Within DFT-PBEsol, C15 Pt2Ca (Fd-3m) (using the CaRh2 cell parameters) is found to have a minimum optical phonon frequency ω_min at the Γ point (imaginary modes negative) of 69.30 cm⁻¹.

Within DFT (LDA), AuAlGeSe4 (I-4) is found to have a minimum optical phonon frequency ω_min at the Γ point (imaginary modes negative) of 35.88 cm⁻¹.

triclinic Mg4Ge4Te3SSe4 (P1) was studied in PET-OMat-S (machine-learned potential), where its minimum optical phonon frequency ω_min at the Γ point (imaginary modes negative) equals 48.28 cm⁻¹.

Within DFT-HSE06, CaLaGeSn (Amm2) is found to have a minimum optical phonon frequency ω_min at the Γ point (imaginary modes negative) of 79.35 cm⁻¹.

tetragonal CoMnP (P4/nmm) was studied in MACE-MPA-0 (machine-learned potential), where its minimum optical phonon frequency ω_min at the Γ point (imaginary modes negative) equals 142.5 cm⁻¹.

Within DFT-PBEsol, trigonal Bi2Zn2Ca (P-3m1) is found to have a minimum optical phonon frequency ω_min at the Γ point (imaginary modes negative) of 27.63 cm⁻¹.

Within DFT-PBEsol, rhombohedral BiInRb2I6 (R3) is found to have a minimum optical phonon frequency ω_min at the Γ point (imaginary modes negative) of 24.11 cm⁻¹.

Within EAM (force field), tetragonal Mo8Cu (I4/mmm) is found to have a minimum optical phonon frequency ω_min at the Γ point (imaginary modes negative) of 132.4 cm⁻¹.

Within HSE06+D3, monoclinic C4H12Br4CuN2 (C2/c) (pressure: 9 GPa) is found to have a minimum optical phonon frequency ω_min at the Γ point (imaginary modes negative) of 44.47 cm⁻¹.

CoNiAgCu (Pmm2) was studied in EAM (force field), where its minimum optical phonon frequency ω_min at the Γ point (imaginary modes negative) equals 88.44 cm⁻¹.

Within PET-MAD-S 1.6 (machine-learned potential), Ca3Re2O7 (I4/mmm) is found to have a minimum optical phonon frequency ω_min at the Γ point (imaginary modes negative) of -108.6 cm⁻¹.

Within DFT-PBEsol, tetragonal Nb3C2 (P4/mbm) is found to have a minimum optical phonon frequency ω_min at the Γ point (imaginary modes negative) of 128.0 cm⁻¹.